{"formula": "CoSi2", "sg": "Fm-3m, no. 225", "case": "freestanding 0.61-nm-thick (111)-oriented thin film, 6 atomic layers thick, terminated on each side by Si 0.77 Å above the next Co plane before relaxation, ordered top-side O adsorption at 8.2×10¹⁴ atoms/cm²", "xc": "RPBE on rescaled r2SCAN geometries", "remark": "not checked against measurements", "E_ads per O atom (vs. ½ O2, negative = exothermic, ZPE excluded) [eV]": -2.14}
{"formula": "the gas-phase ion-pair formation e⁻ + GeCl2(thf) → GeCl(thf)⁺ + Cl⁻ + e⁻", "case": "thf: tetrahydrofuran", "xc": "ωB97M-V//ωB97X-D3(BJ)", "remark": "not checked against measurements", "0 K thermochemical threshold energy [eV]": 6.45}
{"formula": "dissociation of an isolated POI molecule into PO and I⁻ upon capture of a free electron", "xc": "CCSD(T)//ωB97X-D3(BJ)", "remark": "not checked against measurements", "0 K thermochemical threshold energy [eV]": -0.69}
{"formula": "Si2V", "sg": "P6_222, no. 180", "case": "B dopant on a Si site", "xc": "r2SCAN meta-GGA", "ΔV_rel, 243-site supercell [Å^3]": -6.2, "distance from the point-defect atom to the closest silicon atom [angstrom]": 2.32, "Bader charge of the B defect atom [e]": -0.80}
{"formula": "Al(acac)(CH3)2* on Mo(111)", "case": "acac: acetylacetonate", "xc": "rev-vdW-DF2", "adsorption-induced change in zero-point energy [eV]": -0.07, "net Bader charge of the adsorbate [e]": -1.07, "work-function difference between the surface with and without the adsorbate, one adsorbate per 1.55 nm² [eV]": -0.49, "highest harmonic vibrational frequency of the adsorbate [cm-1]": 3039}
{"formula": "Si dangling bond (three Si back bonds) near the interface of ZrO2/SiO2/Si(001)", "case": "interface 1 (SiO2 on the upper Si(001) face), 0.6 Å into the Si", "xc": "r2SCAN meta-GGA", "remark": "one site in one model; one charge is only metastable; the same calculation in HSE06 failed its lab check", "E(+1/0) − EV, with EV of Si [eV]": -0.15}
{"formula": "RuSi", "sg": "Pm-3m, no. 221", "case": "H in an interstitial position, lowest-energy site, H coordinated by 2 Ru and 2 Si, relative to gas-phase H2", "xc": "r2SCAN+rVV10 on rescaled r2SCAN geometries", "remark": "not checked against measurements", "energy of solution ΔE_sol (ZPE not included) [eV]": 1.89, "solution energy with zero-point vibrational energy (ZPVE) evaluated at the r2SCAN level [eV]": 1.99}
{"formula": "Rh", "sg": "Fm-3m, no. 225", "case": "freestanding 0.44-nm-thick (111)-oriented thin film, 2 monolayers", "xc": "PBEsol on rescaled r2SCAN geometries", "remark": "the relaxation wasn't fully converged", "largest local magnetic moment on any atom [μB]": 0.00}
{"formula": "Si", "sg": "Fd-3m, no. 227", "case": "interstitial C at the perfect 60° dislocation, Burgers vector 1/2⟨110⟩, line along ⟨110⟩, glide plane (111), core structure: glide set, with a 5/7 ring and its core atoms paired along the line, one defect per 15.4 Å of line", "xc": "r2SCAN meta-GGA", "remark": "this method missed its lab check; the clean dislocation would itself be charged", "binding energy to the dislocation in charge state 0 (positive = attractive) [eV]": 1.95}
{"formula": "Cu", "sg": "Fm-3m, no. 225", "case": "migration of the I interstitial, host Cu pushed off its site and replaced by I in the relaxed initial state", "xc": "r2SCAN+rVV10 on rescaled r2SCAN geometries", "remark": "not checked against measurements; the small cell strains the interstitial, raising its energy; the small cell strains the saddle, raising its energy", "Em (3D diffusion, without ZPE) [eV]": 1.03, "3D diffusion barrier with r2SCAN zero-point correction [eV]": 1.03}
{"formula": "dissociative attachment of a free electron to CF3Cl (gas phase, products CF3⁻ and Cl)", "xc": "ωB97M-V//ωB97X-D3(BJ)", "remark": "not checked against measurements", "0 K thermochemical threshold energy [eV]": 1.94}
{"formula": "gaseous Ni(CH3N(CH3)CH2CHN(CH3)CH3)Cl2", "xc": "ωB97M-V//ωB97X-D3(BJ)", "remark": "spin-contaminated", "ground-state spin multiplicity (2S+1)": 2}
{"formula": "the reaction SiH4* → SiH3* + H* on Si-terminated tetragonal MoSi2(112) precovered with 14.5 F per nm²", "case": "1.24 nm² cell", "xc": "rev-vdW-DF2", "remark": "this method missed its lab check on clean surfaces' barriers; the surface itself rearranges; the layer rearranges into a higher form than its reference, and a lower one may exist; an adsorbed state may be short-lived; the layer has a lower arrangement that the search missed; the barrier may be too high, as the path starts above the reactants' lowest state; the saddle has no imaginary mode on a rigid slab; may include a further rebuilding of the surface", "Ea,rev (from separately adsorbed products) [eV]": 1.01}
{"formula": "gaseous ZnMe(OMe)", "case": "name: methoxo(methyl)zinc", "xc": "binary-encounter-Bethe (BEB) theory on Hartree-Fock orbitals with an ωB97M-V threshold", "remark": "not checked against measurements", "k_ion (Maxwellian electrons, kBT = 2 eV) [m³/s]": 2.3e-16, "k_ion (Maxwellian electrons, kBT = 3 eV) [m³/s]": 1.9e-15, "k_ion (Maxwellian electrons, kBT = 5 eV) [m³/s]": 1.2e-14, "k_ion (Maxwellian electrons, kBT = 10 eV) [m³/s]": 6.6e-14}
{"formula": "bare TiSi2 (C54) (001)", "case": "reaction Hf(NMe2)4 → C8H23HfN4* + H* (by C-H scission; Hf(NMe2)4 = tetrakis(dimethylamido)hafnium) at a full inhibitor layer of (dimethylamino)trimethylsilane (bound by SiMe3(NMe2) → SiC3H9* + C2H6N*; 1.3 per nm²), cell footprint 1.57 nm², gas pressure set to 10 Pa", "xc": "transition-state theory on r2SCAN+rVV10", "remark": "not checked against measurements; assumes that the H is carried off; the slab has a lower form; with estimated vibrations", "log10 of net reaction events per site per second at 150 °C, disregarding competing reactions": -12.0, "log10 of net reaction events per site per second at 250 °C, disregarding competing reactions": -11.1, "log10 of net reaction events per site per second at 350 °C, disregarding competing reactions": -10.4}
{"formula": "amorphous SiO2 with 4.1 OH per 100 Å² of surface", "case": "reaction O-H* + TiI4 → O-TiI3* + HI, surface cell area 1.45 nm²", "xc": "ωB97M-V//r2SCAN+rVV10", "remark": "not checked against measurements; one patch of a glass that a learned potential made; the slab has a lower form", "final-state energy with products adsorbed, relative to reactants at infinite separation [eV]": -0.94, "energy of the separated products relative to the separated reactants [eV]": -0.68, "energy cost of desorbing the volatile by-product [eV]": 0.26}
{"formula": "protolytic ligand substitution of Zn(C2H5)2(g) with CH3CH(CH3)OH(g) that produces Zn(CH3CH(CH3)O)(C2H5)(g) and releases C2H6(g)", "xc": "CCSD(T)//ωB97X-D3(BJ)", "ΔH of reaction at 298 K [kJ mol⁻¹]": -77.5}
{"formula": "α-Al2O3", "sg": "R-3c", "case": "Cl on O's site next to interstitial H, charge +1, spin 1/2, about C1 symmetry, nucleus: O with 4 Al at 1.84 to 1.98 Å and 1 H at 2.01 Å, 2.01 Å from the atom with the most spin", "xc": "r2SCAN on HSE06 geometries", "remark": "this charge is never the stable one; in a test radical the isotropic part was over 25% off the all-electron value", "¹⁷O Fermi contact term [MHz]": -37.8, "¹⁷O dipolar hyperfine coupling T (A∥ = a_iso + 2T) [MHz]": -9.47}
{"formula": "GeBr3I⁻(g) → GeBr2I(g) + Br⁻(g)", "xc": "ωB97M-V//ωB97X-D3(BJ)", "remark": "not checked against measurements", "0 K dissociation energy [eV]": 2.12}
{"formula": "the reaction IrCl3* + H* → IrCl2* + HCl* on Ir(111)", "xc": "RPBE//rev-vdW-DF2", "remark": "this method puts whole depositions too far uphill; a bond is so stretched that an adsorbate may be little more than its pieces", "ΔrE for separately adsorbed species [eV]": 0.73}
{"formula": "low-density non-crystalline InGaZnO4 (mass density 5.53 g/cm³)", "case": "In atom (neighbours O at 2.06, 2.06, 2.11, 2.13 and 2.23 Å; H at 2.11 Å; nearest metal Zn at 3.11 Å; 2.11 Å from the defect) at interstitial H (charge 0; as H on metal; nearest metals In at 2.1 Å, In at 2.7 Å, In at 2.8 Å, Zn at 3.0 Å and In at 3.4 Å)", "xc": "LAK on r2SCAN geometries", "remark": "a learned potential made the glass; this form is never the stable one in HSE06", "l = 0 component of the spin population in the atom's PAW augmentation sphere [electrons]": -0.009, "atomic p spin population (PAW sphere) [electrons]": -0.004, "local d spin magnetization in the PAW sphere [electrons]": 0.011}
{"formula": "regular Al-O bond near the interface of Al2O3 on Ge(001)", "case": "0.9 Å into the amorphous Al2O3 from interface 1, the upper (001) face of Ge against Al2O3, total charge 0, reaction: Al-O + H2 → Al-H + H-O", "xc": "RPBE", "remark": "one path at one site in one model; not checked against measurements", "initial-state energy relative to the isolated neutral site and gas-phase H2 [eV]": 0.38, "ETS relative to neutral site + H2(g) [eV]": 2.73}
{"formula": "the gas-phase reaction CH3CH2SH + SiF(OSiH3)3 → HF + Si(OSiH3)3(SCH2CH3)", "case": "second reactant: a molecular model of a fluoride; surface modeled: silica", "xc": "r2SCAN-D4//ωB97X-D3(BJ)", "remark": "not checked against measurements", "ΔH of reaction at 298 K [kJ mol⁻¹]": 93.4}
{"formula": "surface reaction TiF4_ads → TiF3_ads + F_ads on TiN(100), N/Ti termination", "xc": "rev-vdW-DF2", "remark": "this method missed its lab check", "transition-state energy relative to the adsorbed reactant [eV]": 1.99, "transition-state energy referenced to the vapor-phase reactant [eV]": -1.04}